Computed values

Within BEEF-vdW, a neutral vacancy on the iridium sublattice in rhombohedral Ca2IrSi (R3m) (relative to the pure elements, supercell of 28 atoms) is found to have a formation enthalpy of 2.1 eV.
Within DFT-HSE06, a (11-20)-oriented trigonal La2O6U surface (P-3m1) (film 5.9 angstroms in thickness) is found to have a mean distance to the closest neighbouring atom of 2.142 angstrom, a slab thickness between the outermost nuclei of 5.362 angstrom and a closest atom–atom distance of 1.920 angstrom.
Within MACE-MPA-0 (machine-learned potential), tetragonal CaOSSr (I4_1md) is found to have a maximum zone-centre vibrational frequency of the computational cell of 363.0 1/cm.
a (100)-oriented tetragonal AlAs5Ga2In2 surface (I-4m2) (film 8.2 angstroms in thickness) was studied in DFT-HSE06, where its calculated min. direct gap equals 1.693 eV.
The (100) surface of In2BP3 (I-4m2) (3.7 Å film) was studied in mTASK, where its CBM depth below vacuum equals 3.4 eV.
Ge substituting for Ga (4-fold site) in Sr2Pt4Ga3Si (C222) (1 in 9) was studied in DFT-r2SCAN, where its substitution energy E_sub equals 0.3 eV.
monoclinic Cu2MgO14P4Zn (C2) was studied in MACE-MPA-0 (machine-learned potential), where its maximum zone-centre vibrational frequency of the computational cell equals 1096 1/cm and its enthalpy of mixing ΔH_mix from the C2/c end members CuZnP2O7 and CuMgP2O7 equals -0.916 meV per atom.
orthorhombic Cl3MnTl (Pnma) was studied in DFT-r2SCAN, where its net spin moment equals 1.0 μB/atom.
Within DFT-r2SCAN, a neutral manganese antisite on the calcium site in monoclinic Ca2MnO6Sb (C2/m) (relative to the pure elements, supercell of 40 atoms) (remark: not the ground state) is found to have a formation enthalpy of 3.5 eV.
Within rVV10, Zr2VSe6 (R-3) (remark: without LO-TO splitting) is found to have a highest optical phonon frequency at Γ of 245 1/cm.
Within r²SCAN-L, manganese incorporated on the magnesium sublattice in layered hexagonal MgMoN2 (with 25% manganese) is found to have a calculated maximum bandgap in the neighbourhood of the Fermi energy of 0.365 eV and a calculated occupied-unoccupied gap of 0.365 eV.
Within DFT-PBEsol, a neutral vacancy on the sulfur sublattice (site 5 of 6) in rhombohedral Cd2S6TeZn5 (R3m) (relative to the pure elements, supercell of 42 atoms) is found to have a formation enthalpy of 3.3 eV.
Within DFT-r2SCAN, monoclinic AgAuIrZn6 (Cm) is found to have a DOS near EF (about ±0.4 eV) of 0.248 states/eV per atom and an enthalpy of mixing ΔH_mix from the C2/m end members IrAu2Zn6 and IrAg2Zn6 of -6.120 meV per atom.
Within HISS, a (11-20)-oriented hexagonal CaHPZn surface (P6_3mc) (film 4.0 angstroms in thickness) is found to have a calculated band-gap energy of 3.3 eV.
Within PET-OMat-S (machine-learned potential), rhombohedral Fe6V7 (R-3m) is found to have a heat of formation of -0.1 eV/atom.
Within DFT-PBEsol, tetragonal AgAlSiTe4 (I-4) is found to have an elastic modulus C33 of 50.92 GPa, an elastic modulus C44 of 26.40 GPa, a ν_VRH of 0.261, an aggregate compressional wave velocity VP of 3.321 km/s, a polycrystalline shear wave velocity of 1.887 km/s and a Debye temperature from elastic wave velocities of 202.0 K.
Se substituting for S (site 2 of 3) in As2S5 (C2/c) (1 in 20) was studied in r²SCAN+D3(BJ)-ATM (remark: doubtful: it includes the strain energy of another functional's geometry), where its substitution energy E_sub equals 0.1 eV.
tetragonal Ga3Ni2Ru (P4/mmm) was studied in BEEF-vdW, where its DOS near EF (about ±0.2 eV) equals 0.385 states/eV per atom.
tetragonal AgGa2NaTe4 (I-4) was studied in DFT-PBEsol, where its polycrystalline shear wave velocity equals 1.252 km/s and its Debye temperature from elastic wave velocities equals 133.4 K.
Within DFT-HSE06, a (100)-oriented monoclinic LaTe3Zr surface (C2/m) (film 12.6 angstroms in thickness) is found to have a workfunction of 3.8 eV.
Within DFT-PBEsol, tetragonal CoMo2Nb2Ti (I4/mmm) is found to have a calculated band-gap energy of 0.0 eV.
Within DFT-r2SCAN, a (11-20)-oriented rhombohedral CoFe2Ni4 surface (R3m) (film 6.2 angstroms in thickness) is found to have a calculated band-gap energy of 0.0 eV.
The (11-20) surface of TiTaCN (R3m) (4.6 Å film) was studied in DFT-HSE06 (remark: doubtful: it includes the strain energy of another functional's geometry), where its specific surface energy equals 3.3 J m⁻².
a (10-11)-oriented rhombohedral In2Ti3 surface (R-3m) (film 3.9 angstroms in thickness) was studied in DFT-HSE06 (remark: doubtful), where its workfunction equals 4.0 eV.